Computed values

Crystal  Space group  Case  Method  Remark  Result
CoIrNi2Si8  R-3m, no. 166  -  MACE-MPA-0 (machine-learned potential)  -  heat of formation -0.43 eV/atom
HfTiGe2O8  Immm, no. 71  neutral O-site vacancy (next to 2 Ge and 1 Ti), 36 atoms per supercell, pure elements as reference  DFT-PBE  doubtful: it includes the strain energy of another functional's geometry  defect formation energy 4.02 eV
Ga3ScAl2N6  P31m, no. 157  -  MACE-MPA-0+D3(BJ) (machine-learned potential)  -  bulk modulus 169 GPa
GeSi2  Imm2, no. 44  (100) surface plane, slab thickness 7.8 Å, H-passivated  DFT-PBE  -  IP 4.54 eV